Relaxed structures from a DFT study of the reaction O-H* + SnCl4 → O-SnCl3* + HCl (first ligand exchange) on hydroxylated monoclinic HfO2(-111), with 2.3 terminal OH and 2.3 bridging OH per nm²

They can include metastable forms, forms that only their symmetry keeps from distorting, and reference structures, such as a clean host or a free molecule. Many lattices were held, and may come from another functional. Learned potentials proposed many of the starting structures, and made any amorphous part.

A slab (4 Cl, 12 H, 36 Hf, 78 O and 1 Sn atoms), relaxed in r2SCAN+rVV10 with the first 45 atoms held:
131
Lattice="11.8704 0 0 -4.9449 11.0328 0 0 0 27.5" pbc="T T F"
H 5.751 0.775 6.004
H 0.148 4.439 6
H 6.411 8.122 6.001
O 6.536 0.742 6.556
O 0.933 4.409 6.553
O 7.196 8.091 6.554
H 7.313 2.317 6.789
H 1.708 5.995 6.787
H -3.897 9.674 6.787
O 7.827 3.063 7.194
O 2.221 6.74 7.193
O -3.384 10.418 7.194
O 10.59 0.437 7.717
O 4.985 4.115 7.717
O -0.62 7.793 7.717
O 4.18 0.523 7.891
O -1.425 4.201 7.891
O 4.84 7.878 7.891
O 1.743 1.992 8.309
Hf 9.5 2.307 8.263
O 8.008 5.67 8.308
Hf 3.895 5.984 8.263
O 2.403 9.348 8.307
Hf -1.71 9.662 8.263
Hf 6.26 0.164 8.485
O 8.253 0.694 8.528
Hf 3.756 2.563 8.468
Hf 0.655 3.841 8.484
O 2.648 4.372 8.528
Hf -1.849 6.241 8.467
Hf 6.92 7.519 8.484
O -2.957 8.05 8.527
Hf 4.416 9.918 8.467
Hf 0.508 0.409 8.787
Hf 6.774 4.087 8.787
Hf 1.168 7.764 8.787
O 5.817 2.115 9.188
O 0.213 5.793 9.187
O 6.478 9.47 9.187
O -0.555 2.245 9.378
O 5.71 5.923 9.378
O 0.105 9.6 9.378
O 8.502 3.201 9.728
O 2.897 6.879 9.728
O -2.708 10.556 9.728
O 3.705 2.78 10.426
O -1.901 6.468 10.434
O 4.377 10.146 10.441
O 6.627 0.141 10.795
O 1.007 3.833 10.768
O 7.277 7.537 10.793
O 0.208 0.291 10.949
O 6.468 3.986 10.943
O 0.863 7.657 10.94
Hf 5.498 1.98 11.287
Hf -0.115 5.66 11.288
Hf 6.142 9.345 11.312
Hf -0.265 2.285 11.535
O 4.869 7.767 11.542
Hf 0.394 9.638 11.541
O 4.223 0.414 11.577
O -1.39 4.095 11.566
Hf 5.992 5.988 11.56
O 9.643 1.669 11.717
Hf 8.511 3.498 11.739
O 4.038 5.364 11.724
O -1.596 9.048 11.687
Hf -2.695 10.863 11.745
Hf 2.909 7.169 11.761
Hf 8.382 0.096 12.008
Hf 2.75 3.8 11.97
Hf -2.849 7.48 11.986
O 1.778 1.807 12.328
O 8.018 5.499 12.316
O 2.432 9.143 12.354
O 7.248 1.946 12.483
O 1.624 5.624 12.49
O -3.98 9.307 12.574
O 4.523 2.981 12.82
O -1.075 6.675 12.85
O 5.196 10.231 12.919
O -0.231 2.643 13.536
O 6.046 6.448 13.606
O 0.381 9.905 13.566
O 8.819 3.567 13.866
O 3.203 7.168 13.932
O -2.352 10.918 13.897
O 8.021 0 14.092
O 2.434 3.673 14.067
O -3.176 7.375 14.111
Hf 7.763 5.371 14.445
Hf 1.475 1.718 14.48
Hf 2.145 9.037 14.484
O 0.214 0.119 14.699
O 5.593 1.404 14.704
Hf 7.585 1.964 14.738
O -0.001 5.105 14.736
Hf -3.521 9.357 14.747
Hf 4.485 3.215 14.779
O 6.49 3.771 14.809
Hf 1.985 5.617 14.798
Hf -1.106 6.897 14.818
Hf 5.137 10.678 14.917
Hf -1.251 3.515 15.003
O 0.901 7.469 14.995
Hf -0.565 10.864 15.038
Hf 4.985 7.096 15.192
O 9.651 1.644 15.273
O 4.063 5.241 15.387
O -1.559 8.935 15.383
O 3.983 8.997 15.391
O -2.337 5.332 15.532
O 3.27 1.679 15.555
O 6.48 8.789 15.586
O 6.68 6.11 16.023
O 0.406 2.707 16.061
O 1.109 10.091 16.079
H 0.926 3.431 16.503
H 1.62 10.848 16.475
O 7.306 1.41 16.672
O 1.708 5.008 16.711
H 7.089 6.21 16.9
O -3.46 10.02 16.851
H 8.052 1.348 17.277
H 2.457 5.012 17.315
H -2.662 9.685 17.285
Cl 5.334 10.95 17.52
Sn 6.803 8.995 17.735
Cl 4.849 7.453 17.897
Cl 8.468 7.232 18.051
Cl 7.032 9.576 19.996

A slab (4 Cl, 12 H, 36 Hf, 78 O and 1 Sn atoms), relaxed in r2SCAN+rVV10 with the first 45 atoms held:
131
Lattice="11.8704 0 0 -4.9449 11.0328 0 0 0 27.5" pbc="T T F"
H 5.751 0.775 6.004
H 0.148 4.439 6
H 6.411 8.122 6.001
O 6.536 0.742 6.556
O 0.933 4.409 6.553
O 7.196 8.091 6.554
H 7.313 2.317 6.789
H 1.708 5.995 6.787
H -3.897 9.674 6.787
O 7.827 3.063 7.194
O 2.221 6.74 7.193
O -3.384 10.418 7.194
O 10.59 0.437 7.717
O 4.985 4.115 7.717
O -0.62 7.793 7.717
O 4.18 0.523 7.891
O -1.425 4.201 7.891
O 4.84 7.878 7.891
O 1.743 1.992 8.309
Hf 9.5 2.307 8.263
O 8.008 5.67 8.308
Hf 3.895 5.984 8.263
O 2.403 9.348 8.307
Hf -1.71 9.662 8.263
Hf 6.26 0.164 8.485
O 8.253 0.694 8.528
Hf 3.756 2.563 8.468
Hf 0.655 3.841 8.484
O 2.648 4.372 8.528
Hf -1.849 6.241 8.467
Hf 6.92 7.519 8.484
O -2.957 8.05 8.527
Hf 4.416 9.918 8.467
Hf 0.508 0.409 8.787
Hf 6.774 4.087 8.787
Hf 1.168 7.764 8.787
O 5.817 2.115 9.188
O 0.213 5.793 9.187
O 6.478 9.47 9.187
O -0.555 2.245 9.378
O 5.71 5.923 9.378
O 0.105 9.6 9.378
O 8.502 3.201 9.728
O 2.897 6.879 9.728
O -2.708 10.556 9.728
O 3.706 2.795 10.435
O -1.905 6.445 10.433
O 4.374 10.139 10.444
O 6.619 0.162 10.798
O 1.019 3.827 10.783
O 7.272 7.522 10.788
O 0.206 0.287 10.947
O 6.475 3.993 10.942
O 0.859 7.652 10.937
Hf 5.475 2.007 11.328
Hf -0.101 5.641 11.285
Hf 6.136 9.345 11.31
Hf -0.256 2.285 11.539
Hf 0.391 9.651 11.524
O 4.209 0.415 11.561
O -1.379 4.089 11.59
Hf 5.994 5.973 11.554
O 4.868 7.773 11.588
O 9.639 1.672 11.695
Hf 8.516 3.489 11.744
O 4.036 5.379 11.724
Hf 2.89 7.176 11.739
O -1.601 9.036 11.678
Hf -2.697 10.857 11.739
Hf 8.367 0.117 12.003
Hf 2.793 3.78 12.026
Hf -2.845 7.462 11.97
O 1.765 1.796 12.337
O 8.039 5.48 12.345
O 2.417 9.167 12.327
O 7.248 1.967 12.5
O 1.632 5.612 12.5
O -3.992 9.284 12.563
O -1.068 6.668 12.837
O 4.531 2.976 12.88
O 5.22 10.274 12.932
O 0.373 9.948 13.543
O -0.279 2.567 13.561
O 6.09 6.413 13.59
O 8.83 3.56 13.899
O 3.12 7.235 13.878
O -2.375 10.877 13.865
O 8.018 0.035 14.071
O 2.404 3.628 14.118
O -3.171 7.349 14.107
Hf 1.466 1.69 14.483
Hf 7.771 5.366 14.466
Hf 2.084 9.079 14.465
O -0.021 5.082 14.733
Hf -3.515 9.319 14.706
O 5.598 1.427 14.758
Hf 7.573 1.967 14.783
Hf 1.958 5.604 14.777
Hf -1.101 6.887 14.797
O 0.255 0.059 14.871
O 6.524 3.829 14.897
Hf 5.133 10.666 14.919
Hf 4.464 3.215 14.996
Hf -1.251 3.484 15.036
Hf 4.852 7.136 14.98
O 0.883 7.463 14.998
Hf -0.58 10.879 15.041
O 4.053 5.297 15.157
O 6.354 8.696 15.332
O -1.535 8.942 15.343
O 9.666 1.616 15.376
O 3.914 9.056 15.362
O 3.218 1.572 15.546
O -2.341 5.35 15.574
O 0.416 2.702 16.076
O 1.078 10.092 16.074
O 6.685 6.31 16.238
H 0.96 3.433 16.486
H 1.608 10.847 16.476
O 7.356 1.264 16.672
O 1.801 4.957 16.677
H 6.358 5.572 16.793
O -3.554 9.06 16.852
H 2.6 4.789 17.199
H 8.111 1.213 17.266
Cl 4.786 3.496 17.449
Sn 6.52 8.277 17.397
H -2.752 8.882 17.356
Cl 4.308 7.256 17.635
Cl 5.588 10.512 17.695
Cl 7.359 7.518 19.424

A slab (4 Cl, 12 H, 36 Hf, 78 O and 1 Sn atoms), relaxed in r2SCAN+rVV10 with the first 45 atoms held:
131
Lattice="11.8704 0 0 -4.9449 11.0328 0 0 0 27.5" pbc="T T F"
H 5.751 0.775 6.004
H 0.148 4.439 6
H 6.411 8.122 6.001
O 6.536 0.742 6.556
O 0.933 4.409 6.553
O 7.196 8.091 6.554
H 7.313 2.317 6.789
H 1.708 5.995 6.787
H -3.897 9.674 6.787
O 7.827 3.063 7.194
O 2.221 6.74 7.193
O -3.384 10.418 7.194
O 10.59 0.437 7.717
O 4.985 4.115 7.717
O -0.62 7.793 7.717
O 4.18 0.523 7.891
O -1.425 4.201 7.891
O 4.84 7.878 7.891
O 1.743 1.992 8.309
Hf 9.5 2.307 8.263
O 8.008 5.67 8.308
Hf 3.895 5.984 8.263
O 2.403 9.348 8.307
Hf -1.71 9.662 8.263
Hf 6.26 0.164 8.485
O 8.253 0.694 8.528
Hf 3.756 2.563 8.468
Hf 0.655 3.841 8.484
O 2.648 4.372 8.528
Hf -1.849 6.241 8.467
Hf 6.92 7.519 8.484
O -2.957 8.05 8.527
Hf 4.416 9.918 8.467
Hf 0.508 0.409 8.787
Hf 6.774 4.087 8.787
Hf 1.168 7.764 8.787
O 5.817 2.115 9.188
O 0.213 5.793 9.187
O 6.478 9.47 9.187
O -0.555 2.245 9.378
O 5.71 5.923 9.378
O 0.105 9.6 9.378
O 8.502 3.201 9.728
O 2.897 6.879 9.728
O -2.708 10.556 9.728
O 3.711 2.783 10.429
O -1.914 6.437 10.428
O 4.368 10.13 10.445
O 6.628 0.151 10.798
O 1.003 3.824 10.776
O 7.268 7.52 10.791
O 6.476 3.988 10.939
O 0.858 7.653 10.929
O 0.206 0.295 10.953
Hf 5.505 1.986 11.29
Hf -0.112 5.643 11.281
Hf 6.138 9.345 11.303
Hf 0.391 9.639 11.528
O 4.224 0.421 11.57
Hf -0.272 2.287 11.6
O -1.384 4.087 11.603
Hf 5.993 5.97 11.557
O 4.874 7.762 11.599
O 9.633 1.666 11.71
O 4.031 5.365 11.702
Hf 2.894 7.162 11.743
O -1.6 9.047 11.671
Hf -2.697 10.874 11.734
Hf 8.524 3.489 11.755
Hf 8.371 0.105 12.018
Hf 2.75 3.797 11.973
Hf -2.846 7.475 11.958
O 1.781 1.811 12.326
O 8.027 5.479 12.348
O 2.423 9.134 12.34
O 7.251 1.969 12.502
O 1.617 5.615 12.482
O -3.984 9.312 12.544
O 4.553 3.011 12.823
O -1.063 6.682 12.815
O 5.211 10.254 12.915
O 0.37 9.913 13.544
O -0.267 2.564 13.614
O 6.04 6.341 13.621
O 8.817 3.575 13.949
O 3.154 7.142 13.904
O -2.358 10.909 13.877
O 2.438 3.658 14.065
O -3.194 7.38 14.06
O 3.036 11.018 14.072
Hf 1.445 1.709 14.48
Hf 7.779 5.372 14.469
Hf 2.101 9.05 14.469
O 5.616 1.415 14.678
Hf -3.503 9.33 14.692
Hf 7.614 1.952 14.795
Hf 4.498 3.199 14.784
O -0.029 5.07 14.772
Hf 1.936 5.569 14.82
Hf -1.089 6.91 14.769
O 0.265 0.045 14.853
Hf 5.143 10.622 14.898
O 6.51 3.816 15.015
Hf 4.854 7.076 15.049
O 0.904 7.449 14.993
Hf -0.563 10.883 15.022
O 9.671 1.526 15.208
Hf -1.303 3.508 15.238
O 6.364 8.671 15.331
O -1.53 8.95 15.331
O 4.073 5.21 15.355
O 3.918 8.997 15.377
O 3.287 1.661 15.548
O -2.346 5.469 15.496
O 0.503 2.674 16.067
O 1.082 10.088 16.068
O 6.77 6.357 16.259
H 1.623 10.824 16.484
H 0.978 3.351 16.601
O 7.315 1.296 16.68
O 1.745 5.038 16.748
H 6.616 5.633 16.887
O -3.524 9.164 16.851
H 8.023 1.46 17.316
H 2.498 5.081 17.343
H -2.712 8.914 17.306
Sn 6.568 8.343 17.398
Cl 9.678 3.394 17.536
Cl 4.378 7.246 17.708
Cl 5.586 10.536 17.682
Cl 7.437 7.539 19.397

A slab (4 Cl, 12 H, 36 Hf, 78 O and 1 Sn atoms), relaxed in r2SCAN+rVV10 with the first 45 atoms held:
131
Lattice="11.8704 0 0 -4.9449 11.0328 0 0 0 27.5" pbc="T T F"
H 5.751 0.775 6.004
H 0.148 4.439 6
H 6.411 8.122 6.001
O 6.536 0.742 6.556
O 0.933 4.409 6.553
O 7.196 8.091 6.554
H 7.313 2.317 6.789
H 1.708 5.995 6.787
H -3.897 9.674 6.787
O 7.827 3.063 7.194
O 2.221 6.74 7.193
O -3.384 10.418 7.194
O 10.59 0.437 7.717
O 4.985 4.115 7.717
O -0.62 7.793 7.717
O 4.18 0.523 7.891
O -1.425 4.201 7.891
O 4.84 7.878 7.891
O 1.743 1.992 8.309
Hf 9.5 2.307 8.263
O 8.008 5.67 8.308
Hf 3.895 5.984 8.263
O 2.403 9.348 8.307
Hf -1.71 9.662 8.263
Hf 6.26 0.164 8.485
O 8.253 0.694 8.528
Hf 3.756 2.563 8.468
Hf 0.655 3.841 8.484
O 2.648 4.372 8.528
Hf -1.849 6.241 8.467
Hf 6.92 7.519 8.484
O -2.957 8.05 8.527
Hf 4.416 9.918 8.467
Hf 0.508 0.409 8.787
Hf 6.774 4.087 8.787
Hf 1.168 7.764 8.787
O 5.817 2.115 9.188
O 0.213 5.793 9.187
O 6.478 9.47 9.187
O -0.555 2.245 9.378
O 5.71 5.923 9.378
O 0.105 9.6 9.378
O 8.502 3.201 9.728
O 2.897 6.879 9.728
O -2.708 10.556 9.728
O 3.71 2.787 10.431
O -1.909 6.446 10.432
O 4.375 10.143 10.446
O 6.625 0.158 10.796
O 1.009 3.825 10.772
O 7.273 7.524 10.79
O 0.205 0.288 10.945
O 6.474 3.987 10.944
O 0.861 7.655 10.936
Hf 5.497 1.988 11.301
Hf -0.111 5.647 11.284
Hf 6.136 9.345 11.313
Hf -0.267 2.281 11.542
Hf 0.391 9.645 11.528
O 4.216 0.417 11.559
O -1.382 4.09 11.596
Hf 6 5.971 11.554
O 4.869 7.771 11.578
O 9.635 1.678 11.707
O 4.033 5.366 11.715
Hf 2.898 7.174 11.743
O -1.598 9.039 11.687
Hf -2.694 10.861 11.738
Hf 8.51 3.508 11.764
Hf 8.378 0.114 12.014
Hf 2.764 3.789 11.986
Hf -2.852 7.458 11.979
O 1.764 1.8 12.329
O 2.424 9.159 12.335
O 8.027 5.489 12.365
O 7.244 1.964 12.502
O 1.624 5.612 12.484
O -3.984 9.297 12.56
O -1.067 6.674 12.832
O 4.527 2.971 12.854
O 5.225 10.28 12.932
O 0.386 9.955 13.544
O -0.274 2.565 13.566
O 6.05 6.388 13.576
O 8.82 3.56 13.922
O 3.132 7.197 13.884
O -2.362 10.911 13.878
O 8.028 0.026 14.084
O 2.403 3.638 14.075
O -3.167 7.361 14.104
Hf 1.469 1.706 14.487
Hf 2.099 9.06 14.467
Hf 7.715 5.418 14.557
O -0.023 5.078 14.711
Hf -3.52 9.331 14.703
O 5.609 1.422 14.754
Hf 7.598 1.96 14.779
Hf 4.477 3.209 14.847
Hf 1.956 5.602 14.765
Hf -1.106 6.886 14.793
O 0.272 0.082 14.874
O 6.504 3.807 14.886
Hf 5.154 10.636 14.937
Hf -1.263 3.488 15.034
Hf 4.884 7.109 15.023
O 0.884 7.459 14.987
Hf -0.57 10.874 15.036
O 4.043 5.244 15.211
O 6.356 8.732 15.262
O -1.521 8.953 15.332
O 9.675 1.607 15.391
O 3.919 9.028 15.36
O 3.253 1.64 15.57
O -2.337 5.364 15.586
O 0.423 2.712 16.076
O 1.086 10.087 16.076
O 6.644 6.328 16.172
H 0.952 3.444 16.495
H 1.618 10.839 16.474
O 7.348 1.301 16.688
O 1.747 4.994 16.684
O -3.535 8.989 16.829
H 5.789 4.839 17.117
H 8.125 1.222 17.251
H 2.513 4.99 17.268
Sn 6.586 8.077 17.34
H -2.717 8.795 17.299
Cl 5.181 3.768 17.604
Cl 4.266 7.253 17.658
Cl 5.652 10.37 17.681
Cl 7.398 7.376 19.403

A slab (4 Cl, 12 H, 36 Hf, 78 O and 1 Sn atoms), relaxed in r2SCAN+rVV10 with the first 45 atoms held:
131
Lattice="11.8704 0 0 -4.9449 11.0328 0 0 0 27.5" pbc="T T F"
H 5.751 0.775 6.004
H 0.148 4.439 6
H 6.411 8.122 6.001
O 6.536 0.742 6.556
O 0.933 4.409 6.553
O 7.196 8.091 6.554
H 7.313 2.317 6.789
H 1.708 5.995 6.787
H -3.897 9.674 6.787
O 7.827 3.063 7.194
O 2.221 6.74 7.193
O -3.384 10.418 7.194
O 10.59 0.437 7.717
O 4.985 4.115 7.717
O -0.62 7.793 7.717
O 4.18 0.523 7.891
O -1.425 4.201 7.891
O 4.84 7.878 7.891
O 1.743 1.992 8.309
Hf 9.5 2.307 8.263
O 8.008 5.67 8.308
Hf 3.895 5.984 8.263
O 2.403 9.348 8.307
Hf -1.71 9.662 8.263
Hf 6.26 0.164 8.485
O 8.253 0.694 8.528
Hf 3.756 2.563 8.468
Hf 0.655 3.841 8.484
O 2.648 4.372 8.528
Hf -1.849 6.241 8.467
Hf 6.92 7.519 8.484
O -2.957 8.05 8.527
Hf 4.416 9.918 8.467
Hf 0.508 0.409 8.787
Hf 6.774 4.087 8.787
Hf 1.168 7.764 8.787
O 5.817 2.115 9.188
O 0.213 5.793 9.187
O 6.478 9.47 9.187
O -0.555 2.245 9.378
O 5.71 5.923 9.378
O 0.105 9.6 9.378
O 8.502 3.201 9.728
O 2.897 6.879 9.728
O -2.708 10.556 9.728
O 3.699 2.773 10.436
O -1.905 6.432 10.431
O 4.36 10.118 10.437
O 6.609 0.151 10.787
O 1.011 3.828 10.787
O 7.269 7.517 10.79
O 0.205 0.293 10.938
O 6.469 3.981 10.944
O 0.864 7.65 10.934
Hf 5.489 1.989 11.304
Hf -0.103 5.648 11.288
Hf 6.141 9.337 11.29
Hf -0.269 2.281 11.548
Hf 0.387 9.632 11.537
O 4.221 0.413 11.601
O -1.377 4.088 11.619
Hf 5.993 5.964 11.58
O 4.881 7.77 11.614
O 9.626 1.676 11.67
Hf 8.512 3.486 11.748
O 4.028 5.366 11.702
O -1.604 9.039 11.662
Hf -2.695 10.865 11.738
Hf 2.908 7.176 11.755
Hf 8.354 0.12 11.984
Hf 2.766 3.789 11.999
Hf -2.846 7.462 11.963
O 1.756 1.798 12.344
O 8.041 5.469 12.335
O 2.415 9.154 12.344
O 7.238 1.954 12.502
O 1.644 5.63 12.504
O -3.986 9.308 12.533
O -1.049 6.694 12.817
O 4.537 2.99 12.855
O 5.215 10.347 12.857
O -0.301 2.516 13.582
O 6.035 6.282 13.615
O 0.342 9.861 13.568
O 8.797 3.526 13.92
O 3.2 7.234 13.939
O -2.416 10.88 13.882
O 2.398 3.624 14.088
O -3.177 7.341 14.06
O 3.068 11.026 14.056
Hf 1.454 1.686 14.505
Hf 7.751 5.346 14.468
Hf 2.107 9.053 14.5
O 5.585 1.373 14.719
O -0.005 5.062 14.701
Hf -3.62 9.3 14.682
Hf 7.58 1.918 14.816
Hf 1.993 5.597 14.785
Hf -1.092 6.891 14.774
Hf 5.14 10.59 14.819
Hf 4.47 3.189 14.851
O 6.277 8.74 14.875
O 0.257 0.073 15.026
Hf -1.267 3.479 15.05
O 6.507 3.763 14.996
O 0.901 7.442 14.996
Hf -0.61 10.827 15.038
Hf 4.95 7.18 15.114
O 4.078 5.217 15.228
O 9.658 1.563 15.386
O -1.629 8.938 15.427
O -2.31 5.381 15.502
O 3.902 9.082 15.522
O 3.236 1.61 15.563
O 0.412 2.717 16.091
O 1.038 10.043 16.079
O 6.764 6.285 16.153
H 0.94 3.463 16.493
H 1.577 10.798 16.486
O 7.274 1.154 16.673
O 1.725 4.986 16.692
H 7.516 7.714 16.714
O 8.012 8.576 16.799
H -2.997 8.389 17.196
H 7.964 1.237 17.337
H 2.475 5 17.296
Cl 4.767 3.422 17.732
Cl 4.386 6.966 17.68
Cl 8.276 3.886 17.826
Sn 6.293 5.243 17.786
Cl 6.749 6.111 19.891

A slab (4 Cl, 12 H, 36 Hf, 78 O and 1 Sn atoms), relaxed in r2SCAN+rVV10 with the first 45 atoms held:
131
Lattice="11.8704 0 0 -4.9449 11.0328 0 0 0 27.5" pbc="T T F"
H 5.751 0.775 6.004
H 0.148 4.439 6
H 6.411 8.122 6.001
O 6.536 0.742 6.556
O 0.933 4.409 6.553
O 7.196 8.091 6.554
H 7.313 2.317 6.789
H 1.708 5.995 6.787
H -3.897 9.674 6.787
O 7.827 3.063 7.194
O 2.221 6.74 7.193
O -3.384 10.418 7.194
O 10.59 0.437 7.717
O 4.985 4.115 7.717
O -0.62 7.793 7.717
O 4.18 0.523 7.891
O -1.425 4.201 7.891
O 4.84 7.878 7.891
O 1.743 1.992 8.309
Hf 9.5 2.307 8.263
O 8.008 5.67 8.308
Hf 3.895 5.984 8.263
O 2.403 9.348 8.307
Hf -1.71 9.662 8.263
Hf 6.26 0.164 8.485
O 8.253 0.694 8.528
Hf 3.756 2.563 8.468
Hf 0.655 3.841 8.484
O 2.648 4.372 8.528
Hf -1.849 6.241 8.467
Hf 6.92 7.519 8.484
O -2.957 8.05 8.527
Hf 4.416 9.918 8.467
Hf 0.508 0.409 8.787
Hf 6.774 4.087 8.787
Hf 1.168 7.764 8.787
O 5.817 2.115 9.188
O 0.213 5.793 9.187
O 6.478 9.47 9.187
O -0.555 2.245 9.378
O 5.71 5.923 9.378
O 0.105 9.6 9.378
O 8.502 3.201 9.728
O 2.897 6.879 9.728
O -2.708 10.556 9.728
O 3.712 2.797 10.442
O -1.883 6.478 10.433
O 4.375 10.17 10.426
O 6.617 0.196 10.778
O 1.035 3.837 10.811
O 7.283 7.505 10.778
O 0.203 0.305 10.941
O 6.469 3.976 10.955
O 0.858 7.656 10.952
Hf 5.487 1.989 11.293
Hf -0.103 5.66 11.287
Hf 6.157 9.336 11.283
O 4.201 0.403 11.514
Hf -0.265 2.295 11.539
O -1.387 4.091 11.512
O 4.872 7.777 11.501
Hf 5.984 5.977 11.581
Hf 0.387 9.673 11.557
O 9.634 1.706 11.725
Hf 8.514 3.525 11.747
O 4.021 5.35 11.719
Hf 2.912 7.202 11.723
O -1.553 9.014 11.769
Hf -2.694 10.829 11.765
Hf 8.365 0.141 11.967
Hf 2.78 3.773 12.029
Hf -2.86 7.458 11.987
O 8.029 5.492 12.34
O 2.411 9.214 12.274
O 1.761 1.772 12.353
O 1.647 5.636 12.54
O -3.985 9.292 12.493
O 7.234 1.968 12.557
O 5.181 10.33 12.837
O 4.51 2.833 12.897
O -1.11 6.517 12.874
O -0.223 2.718 13.569
O 6.024 6.376 13.575
O 0.464 10.192 13.595
O 3.289 7.332 13.783
O 8.893 3.585 13.89
O -2.389 10.823 13.93
O 8.052 0.064 14.091
O 2.372 3.667 14.128
O -3.163 7.364 14.086
Hf 2.182 9.095 14.409
Hf 1.515 1.674 14.462
Hf 7.707 5.427 14.481
O 0.878 7.504 14.562
Hf 7.722 2.032 14.737
O 6.502 3.781 14.67
Hf 2.071 5.746 14.672
Hf -1.09 6.918 14.81
O 6.233 8.776 14.82
Hf -3.649 9.282 14.81
Hf 5.17 10.593 14.797
O 0.239 0.122 14.912
Hf 4.504 3.266 14.87
O 4.109 5.211 14.978
Hf -1.199 3.546 15.07
Hf 4.898 7.197 15.145
O 0.157 5.172 15.216
Hf -0.61 10.755 15.192
O 3.32 1.606 15.4
O 9.686 1.639 15.383
O -1.524 8.903 15.401
O -2.317 5.357 15.52
O 3.916 9.117 15.529
O 5.842 1.417 15.585
O 1.072 9.713 16.036
O 0.415 2.588 16.117
O 6.642 6.361 16.098
O 2.972 6.745 16.364
H 7.155 7.064 16.563
O -3.868 8.752 16.745
O 7.746 2.705 16.841
H 0.93 3.078 16.767
H 1.56 9.993 16.835
H 2.554 7.455 16.866
H 8.531 2.364 17.293
H -3.092 8.759 17.315
Cl 4.613 3.637 17.468
Sn 6.115 1.702 17.714
Cl 4.199 0.119 17.908
Cl 2.833 10.959 18.049
Cl 6.363 2.314 19.965

A slab (4 Cl, 12 H, 36 Hf, 78 O and 1 Sn atoms), relaxed in r2SCAN+rVV10 with the first 45 atoms held:
131
Lattice="11.8704 0 0 -4.9449 11.0328 0 0 0 27.5" pbc="T T F"
H 5.751 0.775 6.004
H 0.148 4.439 6
H 6.411 8.122 6.001
O 6.536 0.742 6.556
O 0.933 4.409 6.553
O 7.196 8.091 6.554
H 7.313 2.317 6.789
H 1.708 5.995 6.787
H -3.897 9.674 6.787
O 7.827 3.063 7.194
O 2.221 6.74 7.193
O -3.384 10.418 7.194
O 10.59 0.437 7.717
O 4.985 4.115 7.717
O -0.62 7.793 7.717
O 4.18 0.523 7.891
O -1.425 4.201 7.891
O 4.84 7.878 7.891
O 1.743 1.992 8.309
Hf 9.5 2.307 8.263
O 8.008 5.67 8.308
Hf 3.895 5.984 8.263
O 2.403 9.348 8.307
Hf -1.71 9.662 8.263
Hf 6.26 0.164 8.485
O 8.253 0.694 8.528
Hf 3.756 2.563 8.468
Hf 0.655 3.841 8.484
O 2.648 4.372 8.528
Hf -1.849 6.241 8.467
Hf 6.92 7.519 8.484
O -2.957 8.05 8.527
Hf 4.416 9.918 8.467
Hf 0.508 0.409 8.787
Hf 6.774 4.087 8.787
Hf 1.168 7.764 8.787
O 5.817 2.115 9.188
O 0.213 5.793 9.187
O 6.478 9.47 9.187
O -0.555 2.245 9.378
O 5.71 5.923 9.378
O 0.105 9.6 9.378
O 8.502 3.201 9.728
O 2.897 6.879 9.728
O -2.708 10.556 9.728
O 3.717 2.791 10.441
O -1.9 6.458 10.426
O 4.364 10.146 10.434
O 6.617 0.182 10.793
O 1.021 3.818 10.795
O 7.273 7.511 10.768
O 0.203 0.301 10.94
O 6.474 3.968 10.949
O 0.862 7.664 10.942
Hf 5.482 1.99 11.312
Hf -0.107 5.657 11.287
Hf 6.151 9.337 11.289
O 4.208 0.411 11.542
Hf -0.267 2.283 11.541
Hf 6.001 5.962 11.535
O -1.383 4.091 11.578
O 4.876 7.772 11.567
Hf 0.387 9.665 11.56
O 9.613 1.692 11.686
Hf 8.515 3.508 11.745
O 4.038 5.347 11.717
Hf 2.906 7.176 11.739
O -1.567 9.041 11.724
Hf -2.696 10.846 11.762
Hf 8.361 0.125 11.986
Hf 2.776 3.774 12.009
Hf -2.855 7.477 11.97
O 8.043 5.485 12.329
O 2.413 9.177 12.315
O 1.772 1.788 12.354
O 1.643 5.624 12.482
O -3.981 9.302 12.491
O 7.23 1.952 12.574
O -1.083 6.656 12.819
O 4.535 2.876 12.919
O 5.19 10.352 12.851
O 6.035 6.321 13.537
O -0.278 2.55 13.567
O 0.442 10.128 13.606
O 8.859 3.563 13.897
O 3.215 7.244 13.866
O -2.401 10.845 13.932
O 8.035 0.02 14.111
O 2.416 3.678 14.092
O -3.171 7.351 14.068
Hf 2.158 9.049 14.445
Hf 1.486 1.681 14.483
Hf 7.74 5.396 14.48
Hf 7.69 2.001 14.747
O 6.479 3.797 14.699
O -0.012 5.082 14.706
Hf 1.98 5.643 14.738
O 6.265 8.782 14.737
Hf -1.12 6.893 14.779
O 0.884 7.45 14.804
Hf -3.62 9.294 14.799
Hf 5.16 10.575 14.818
Hf 4.477 3.324 14.916
O 0.241 0.114 14.996
Hf -1.225 3.509 15.039
Hf 5.015 7.193 15.004
Hf -0.619 10.773 15.192
O 4.047 5.321 15.272
O 3.324 1.641 15.389
O 9.651 1.581 15.383
O -1.541 8.918 15.387
O 3.929 9.009 15.531
O 5.822 1.433 15.587
O -2.334 5.356 15.555
O 1.072 9.781 16.025
O 0.451 2.735 16.079
O 6.671 6.384 16.062
H 0.962 3.49 16.477
H 7.19 7.108 16.506
O 1.7 5.102 16.673
O -3.895 8.689 16.714
O 7.75 2.669 16.85
H 1.491 9.89 16.896
H 8.547 2.335 17.287
H 2.444 5.05 17.281
H -3.145 8.69 17.316
Cl 4.668 3.594 17.521
Sn 6.142 1.643 17.733
Cl 4.191 0.099 17.9
Cl 2.865 10.912 18.046
Cl 6.382 2.227 19.992
